reaction Sc(Me-amd)Cp2* → Sc(CH3NC(CH3)NCH2)Cp2* + H* on Sc/Si-terminated ScSi(010) (axes c < a < b), Me-amd: N,N'-dimethylacetamidinate
functional: harmonic transition-state theory on r2SCAN+rVV10//rev-vdW-DF2
remark: the same calculation in rev-vdW-DF2 missed its lab check on barriers; an adsorbate's ring lies on the surface, and has nearly left its metal; further bonds break past the saddle
200 °C forward rate constant, log10(k/s⁻¹): 2.7
300 °C forward rate constant, log10(k/s⁻¹): 4.6
400 °C forward rate constant, log10(k/s⁻¹): 5.9
common logarithm of the rate constant of the back reaction in s⁻¹ per site, at 300 °C and unit coverages: 2.7

reaction Ru(Me-amd)2(CO)2* → Ru(Me-amd)(CO)2* + Me-amd* on Ru(0001) precovered with 10.1 H per nm², 1.59 nm² cell, Me-amd: N,N'-dimethylacetamidinate
functional: harmonic transition-state theory on rev-vdW-DF2
remark: this method missed its lab check on clean surfaces' barriers; the search may have missed a lower arrangement of the layer; may be too fast, as any rise to the separated fragments isn't counted
200 °C forward rate constant, log10(k/s⁻¹): 10.0

elementary step ZrF4(ads) + AlH2(ads) → AlH2F(ads) + ZrF3(ads) on Al-terminated D0_23 ZrAl3(110)
functional: harmonic transition-state theory on r2SCAN+rVV10//rev-vdW-DF2
remark: the same calculation in rev-vdW-DF2 missed its lab check on barriers
log10 k_fwd (s⁻¹ per site, unit coverages) at 200 °C: 4.3
log10 k_fwd (s⁻¹ per site, unit coverages) at 300 °C: 5.9
log10 k_fwd (s⁻¹ per site, unit coverages) at 400 °C: 7.0
common logarithm of the rate constant of the back reaction in s⁻¹ per site, at 300 °C and unit coverages: 9.9

SiH2I2* → SiH2I* + I* elementary reaction on Si-terminated PtSi ((011) facet, axes b < a < c) with an F precoverage of 5.1 per nm², 1.58 nm² surface supercell
functional: harmonic transition-state theory on r2SCAN+rVV10//rev-vdW-DF2
remark: the same calculation in rev-vdW-DF2 missed its lab check on clean surfaces' barriers; it may split as it lands; the barrier may be too high, as the path starts above the reactants' lowest state; the surface itself rearranges; the layer rearranges into a higher form than its reference, and a lower one may exist
200 °C forward rate constant, log10(k/s⁻¹): 0.5
300 °C forward rate constant, log10(k/s⁻¹): 2.7
400 °C forward rate constant, log10(k/s⁻¹): 4.2

Si2H6* → SiH3SiH2* + H* on the Si-terminated TaSi2(10-12) surface with 7.9 CH3O/nm² preadsorbed, 1.53 nm² surface supercell
functional: harmonic transition-state theory on RPBE//rev-vdW-DF2
remark: the surface itself rearranges; the layer rearranges into a lower form than its reference; an adsorbed state may be short-lived; it may split as it lands; the layer has a lower arrangement that the search missed; counts from the reactant's rearranged layer; the top may be too high, as its layer is in a higher form than the reactant's; the search may have missed a lower arrangement of the layer; may include a further rebuilding of the surface; the barrier may be far too high, as the top wasn't joined to the reactant; no saddle, as the path falls straight to the products; the reactant is unbound in this method, so this means little
200 °C forward rate constant, log10(k/s⁻¹): -1.6
300 °C forward rate constant, log10(k/s⁻¹): 0.4
400 °C forward rate constant, log10(k/s⁻¹): 1.8

the reaction CCCH2CH2CH(O)CO* → CCCH2CH2CHO* + CO* on Ir(100)
functional: harmonic transition-state theory on rev-vdW-DF2
remark: this method missed its lab check on barriers
200 °C forward rate constant, log10(k/s⁻¹): 8.0
300 °C forward rate constant, log10(k/s⁻¹): 9.1
400 °C forward rate constant, log10(k/s⁻¹): 9.8
common logarithm of the rate constant of the back reaction in s⁻¹ per site, at 300 °C and unit coverages: -2.6

the reaction AlH(CH3)Cl* → Al(CH3)Cl* + H* on Al-terminated Ni2Al3(10-11)
functional: harmonic transition-state theory on optB88-vdW//rev-vdW-DF2
remark: the same calculation in rev-vdW-DF2 missed its lab check on barriers
200 °C forward rate constant, log10(k/s⁻¹): 8.6
300 °C forward rate constant, log10(k/s⁻¹): 9.4
400 °C forward rate constant, log10(k/s⁻¹): 9.9
common logarithm of the rate constant of the back reaction in s⁻¹ per site, at 300 °C and unit coverages: 10.9
log10 of the reactive sticking coefficient at 300 °C: 0.0

BH3(ads) → BH2(ads) + H(ads) on Rh(211) at a Cl precoverage of 5.6 nm⁻², 1.07 nm² surface supercell
functional: harmonic transition-state theory on RPBE//rev-vdW-DF2
200 °C forward rate constant, log10(k/s⁻¹): 13.0
300 °C forward rate constant, log10(k/s⁻¹): 13.1
400 °C forward rate constant, log10(k/s⁻¹): 13.1
common logarithm of the rate constant of the back reaction in s⁻¹ per site, at 300 °C and unit coverages: 8.1

SiH3CH3* → CH3* + SiH3* on iPr-amd-precovered (1.3 nm⁻²) Ni/Si-terminated NiSi(111), 1.54 nm² cell, iPr-amd: N,N'-diisopropylacetamidinate
functional: harmonic transition-state theory on RPBE//rev-vdW-DF2
remark: an adsorbed state may be short-lived; only an estimate, as no saddle converged; the reactant is unbound in this method, so this means little
200 °C forward rate constant, log10(k/s⁻¹): -6.3
300 °C forward rate constant, log10(k/s⁻¹): -3.4
400 °C forward rate constant, log10(k/s⁻¹): -1.3

the reaction AlH(CH3)2* → Al(CH3)2* + H* on Al/Sc-terminated Al3Sc(111) precovered with 2.5 acac per nm², 2.03 nm² cell, acac: acetylacetonate
functional: harmonic transition-state theory on r2SCAN+rVV10//rev-vdW-DF2
remark: the same calculation in rev-vdW-DF2 missed its lab check on clean surfaces' barriers; the layer rearranges into a higher form than its reference, and a lower one may exist
200 °C forward rate constant, log10(k/s⁻¹): 10.8
300 °C forward rate constant, log10(k/s⁻¹): 11.1
400 °C forward rate constant, log10(k/s⁻¹): 11.4
common logarithm of the rate constant of the back reaction in s⁻¹ per site, at 300 °C and unit coverages: 4.8
log10 of the probability of reaction per impinging gas molecule at 300 °C, provided the layer does not block it: 0.0

AlH(N(CH3)2)* → AlH* + N(CH3)2* on Al/Ru-terminated RuAl(110)
functional: harmonic transition-state theory on RPBE//rev-vdW-DF2
200 °C forward rate constant, log10(k/s⁻¹): -6.0
300 °C forward rate constant, log10(k/s⁻¹): -3.0
400 °C forward rate constant, log10(k/s⁻¹): -0.9
common logarithm of the rate constant of the back reaction in s⁻¹ per site, at 300 °C and unit coverages: 9.8

SiBr3N(CH3)2(ads) → SiBr2N(CH3)2(ads) + Br(ads) on HfSi(210) (Si termination, b < c < a setting)
functional: harmonic transition-state theory on r2SCAN+rVV10//rev-vdW-DF2
remark: the same calculation in rev-vdW-DF2 missed its lab check on barriers; the saddle is mainly another motion than the bond's breaking
200 °C forward rate constant, log10(k/s⁻¹): 9.4
300 °C forward rate constant, log10(k/s⁻¹): 9.7
400 °C forward rate constant, log10(k/s⁻¹): 10.0
log10 of the reactive sticking coefficient at 300 °C: 0.0

the reaction SiCH3* + H* → CH4* + Si* on Mo/Si-terminated tetragonal MoSi2(110)
functional: harmonic transition-state theory on optB88-vdW//rev-vdW-DF2
remark: the same calculation in rev-vdW-DF2 missed its lab check on barriers
log10 k_fwd (s⁻¹ per site, unit coverages) at 200 °C: -11.5
log10 k_fwd (s⁻¹ per site, unit coverages) at 300 °C: -7.3
log10 k_fwd (s⁻¹ per site, unit coverages) at 400 °C: -4.4
common logarithm of the rate constant of the back reaction in s⁻¹ per site, at 300 °C and unit coverages: -6.9

reaction ZrCpCl3* + H* → ZrCl3* + CpH* on Si-terminated ZrSi2(021) (axes c < a < b)
functional: harmonic transition-state theory on rev-vdW-DF2
remark: this method missed its lab check on barriers; the saddle is only one stage's, and another may be higher; DFT didn't follow the whole path
log10 k_fwd (s⁻¹ per site, unit coverages) at 200 °C: -8.9
log10 k_fwd (s⁻¹ per site, unit coverages) at 300 °C: -4.9
log10 k_fwd (s⁻¹ per site, unit coverages) at 400 °C: -2.0
common logarithm of the rate constant of the back reaction in s⁻¹ per site, at 300 °C and unit coverages: -3.0

SiH3CH3* → SiH2CH3* + H* on Co/Si-terminated CoSi(100) with 3.4 preadsorbed CH2CHCH2 per nm², 1.17 nm² surface supercell
functional: harmonic transition-state theory on r2SCAN+rVV10//rev-vdW-DF2
remark: the same calculation in rev-vdW-DF2 missed its lab check on clean surfaces' barriers; the layer rearranges into a higher form than its reference, and a lower one may exist; the barrier may be too high, as the path starts above the reactants' lowest state; the slab's lower magnetic state isn't used
200 °C forward rate constant, log10(k/s⁻¹): 10.0
300 °C forward rate constant, log10(k/s⁻¹): 10.5
400 °C forward rate constant, log10(k/s⁻¹): 10.9
common logarithm of the rate constant of the back reaction in s⁻¹ per site, at 300 °C and unit coverages: 9.6

the reaction Si2Cl6* → SiCl2SiCl3* + Cl* on Si-terminated NiSi2(111) precovered with 5.2 CO per nm², 1.15 nm² cell
functional: harmonic transition-state theory on rev-vdW-DF2
remark: this method missed its lab check on clean surfaces' barriers; the surface itself rearranges; may be too fast, as any rise to the separated fragments isn't counted
200 °C forward rate constant, log10(k/s⁻¹): 2.6
300 °C forward rate constant, log10(k/s⁻¹): 4.2
400 °C forward rate constant, log10(k/s⁻¹): 5.4
log10 of the probability of reaction per impinging gas molecule at 300 °C, provided the layer does not block it: -7.8

reaction Al(iPr-amd)(C2H5)2* → Al(C2H5)2* + iPr-amd* on Al/Cu-terminated θ-CuAl2(101), iPr-amd: N,N'-diisopropylacetamidinate
functional: harmonic transition-state theory on optB88-vdW//rev-vdW-DF2
remark: the same calculation in rev-vdW-DF2 missed its lab check on barriers
200 °C forward rate constant, log10(k/s⁻¹): 11.5
300 °C forward rate constant, log10(k/s⁻¹): 11.8
400 °C forward rate constant, log10(k/s⁻¹): 12.0
common logarithm of the rate constant of the back reaction in s⁻¹ per site, at 300 °C and unit coverages: 9.5
log10 of the reactive sticking coefficient at 300 °C: 0.0

CH3CC(ads) → CH2CC(ads) + H(ads) on Si-terminated Mo5Si3(110)
functional: harmonic transition-state theory on RPBE//rev-vdW-DF2
remark: the barrier may be too low, as DFT didn't follow the whole path
200 °C forward rate constant, log10(k/s⁻¹): -3.9
300 °C forward rate constant, log10(k/s⁻¹): -1.2
400 °C forward rate constant, log10(k/s⁻¹): 0.8
common logarithm of the rate constant of the back reaction in s⁻¹ per site, at 300 °C and unit coverages: 3.8

the reaction Rh(PF3)* → Rh* + PF3* on Al/Rh-terminated RhAl(110) precovered with 4.0 Al(CH3) per nm², 1.01 nm² cell
functional: harmonic transition-state theory on optB88-vdW//rev-vdW-DF2
remark: the same calculation in rev-vdW-DF2 missed its lab check on clean surfaces' barriers
200 °C forward rate constant, log10(k/s⁻¹): 3.1
300 °C forward rate constant, log10(k/s⁻¹): 4.9
400 °C forward rate constant, log10(k/s⁻¹): 6.1
common logarithm of the rate constant of the back reaction in s⁻¹ per site, at 300 °C and unit coverages: 2.8

*MoO2I2 → *MoOI2 + *O on CO*-precovered Mo(110), 10.7 CO* nm⁻², 1.12 nm² surface supercell
functional: harmonic transition-state theory on r2SCAN+rVV10//rev-vdW-DF2
remark: the same calculation in rev-vdW-DF2 missed its lab check on clean surfaces' barriers; the layer rearranges into a higher form than its reference, and a lower one may exist; the saddle has no imaginary mode on a rigid slab; may be too fast, as any rise to the separated fragments isn't counted
200 °C forward rate constant, log10(k/s⁻¹): 4.5
300 °C forward rate constant, log10(k/s⁻¹): 5.9
400 °C forward rate constant, log10(k/s⁻¹): 6.9

CHCHNH2* → CHCHNH* + H* on Co/Si-terminated CoSi2(110)
functional: harmonic transition-state theory on r2SCAN+rVV10//rev-vdW-DF2
remark: the same calculation in rev-vdW-DF2 missed its lab check on barriers
200 °C forward rate constant, log10(k/s⁻¹): 3.7
300 °C forward rate constant, log10(k/s⁻¹): 5.4
400 °C forward rate constant, log10(k/s⁻¹): 6.7
common logarithm of the rate constant of the back reaction in s⁻¹ per site, at 300 °C and unit coverages: -1.3

reaction SiH2I2* → SiHI2* + H* on Si-terminated MnP-type RhSi(011) (axes b < a < c) precovered with 4.4 PF3 per nm², 1.58 nm² surface supercell
functional: harmonic transition-state theory on r2SCAN+rVV10//rev-vdW-DF2
remark: the same calculation in rev-vdW-DF2 missed its lab check on clean surfaces' barriers
200 °C forward rate constant, log10(k/s⁻¹): 5.6
300 °C forward rate constant, log10(k/s⁻¹): 6.7
400 °C forward rate constant, log10(k/s⁻¹): 7.4
common logarithm of the rate constant of the back reaction in s⁻¹ per site, at 300 °C and unit coverages: 3.8
log10 of the probability of reaction per impinging gas molecule at 300 °C, provided the layer does not block it: -7.0

reaction HF* → F* + H* on Al/Cu-terminated η2-CuAl(001) (axes b < c < a)
functional: harmonic transition-state theory on RPBE//rev-vdW-DF2
200 °C forward rate constant, log10(k/s⁻¹): 12.7
300 °C forward rate constant, log10(k/s⁻¹): 12.7
400 °C forward rate constant, log10(k/s⁻¹): 12.7
common logarithm of the rate constant of the back reaction in s⁻¹ per site, at 300 °C and unit coverages: -2.5
log10 of the reactive sticking coefficient at 300 °C: -1.0

reaction NiO(iPr-dad)* → NiO* + iPr-dad* on Ni(111), iPr-dad: 1,4-diisopropyl-1,4-diazabutadiene
functional: harmonic transition-state theory on rev-vdW-DF2
remark: this method missed its lab check on barriers
200 °C forward rate constant, log10(k/s⁻¹): 1.2
300 °C forward rate constant, log10(k/s⁻¹): 3.2
400 °C forward rate constant, log10(k/s⁻¹): 4.6
common logarithm of the rate constant of the back reaction in s⁻¹ per site, at 300 °C and unit coverages: 9.9

the reaction CO* → C* + O* on Si-terminated tetragonal WSi2(112) precovered with 9.6 CO per nm², 1.24 nm² cell
functional: harmonic transition-state theory on r2SCAN+rVV10//rev-vdW-DF2
remark: the same calculation in rev-vdW-DF2 missed its lab check on clean surfaces' barriers; the surface itself rearranges; an adsorbed state may be short-lived; the layer has a lower arrangement that the search missed; the search may have missed a lower arrangement of the layer; may include a further rebuilding of the surface; the layer is metastable
200 °C forward rate constant, log10(k/s⁻¹): 2.7
300 °C forward rate constant, log10(k/s⁻¹): 4.3
400 °C forward rate constant, log10(k/s⁻¹): 5.5

cleavage of the AlH2–acac bond of adsorbed AlH2(acac) on the Al-terminated (100) surface of NiAl, acac: acetylacetonate
functional: harmonic transition-state theory on r2SCAN+rVV10//rev-vdW-DF2
remark: the same calculation in rev-vdW-DF2 missed its lab check on barriers; a bond is so stretched that an adsorbate may be little more than its pieces
200 °C forward rate constant, log10(k/s⁻¹): 2.8
300 °C forward rate constant, log10(k/s⁻¹): 4.7
400 °C forward rate constant, log10(k/s⁻¹): 6.0

Ta(CH3)3Cl2* → Ta(CH2)(CH3)2Cl2* + H* on the Al-terminated Al3Ta(110) surface with 3.6 CH3CH(CH2)CH3/nm² preadsorbed, 1.4 nm² surface supercell
functional: harmonic transition-state theory on rev-vdW-DF2
remark: this method missed its lab check on clean surfaces' barriers; the layer rearranges into a higher form than its reference, and a lower one may exist; may be too fast, as any rise to the separated fragments isn't counted
200 °C forward rate constant, log10(k/s⁻¹): -4.0
300 °C forward rate constant, log10(k/s⁻¹): -1.3
400 °C forward rate constant, log10(k/s⁻¹): 0.5
log10 of the probability of reaction per impinging gas molecule at 300 °C, provided the layer does not block it: -15.4

reaction Ni(CO)4* → Ni(CO)3* + CO* on Ni-terminated δ-Ni2Si(100) (axes b < a < c) precovered with 3.8 CO per nm², 1.05 nm² surface supercell
functional: harmonic transition-state theory on optB88-vdW//rev-vdW-DF2
remark: the same calculation in rev-vdW-DF2 missed its lab check on clean surfaces' barriers; the layer rearranges into a higher form than its reference, and a lower one may exist; it may split as it lands; only an estimate, as no saddle converged; may be too fast, as any rise to the separated fragments isn't counted
200 °C forward rate constant, log10(k/s⁻¹): 11.7
300 °C forward rate constant, log10(k/s⁻¹): 11.8
400 °C forward rate constant, log10(k/s⁻¹): 12.0